Calculated properties

According to r²SCAN, Ti5NbFe4 (P4/mmm) has a net spin moment of 0.00 Bohr magnetons per atom.

At the r²SCAN level, Ti5Nb2Pd (I4/mmm) shows a net spin moment of 0.00 Bohr magnetons per atom.

According to r²SCAN, TiPt2Al4 (R-3m) has a net spin moment of 0.00 Bohr magnetons per atom.

According to r²SCAN, Sc5MgIn6 (Immm) has a net spin moment of 0.00 Bohr magnetons per atom.

According to r²SCAN, NaCuPS4 (I4/mcm) has a net spin moment of 0.00 Bohr magnetons per atom.

According to r²SCAN, Fe3ZnSb12 (R-3) has a net spin moment of 0.00 Bohr magnetons per atom.

At the r²SCAN level, Sc4GaTe (Pnma) shows a net spin moment of 0.00 Bohr magnetons per atom.

At the r²SCAN level, Mg2MnRh9 (P4/mmm) shows a net spin moment of 0.27 Bohr magnetons per atom.

At the r²SCAN level, V2RhPtH (P4/mmm) shows a net spin moment of 0.00 Bohr magnetons per atom.

According to r²SCAN+rVV10, NiCoS4 (P2/m) has a net spin moment of 0.00 Bohr magnetons per atom.

At the r²SCAN level, Ce2MgNi2 (P4/mbm) shows a net spin moment of 0.23 Bohr magnetons per atom.

According to r²SCAN+U, Rb2UIBr5 (Cm) has a net spin moment of 0.22 Bohr magnetons per atom.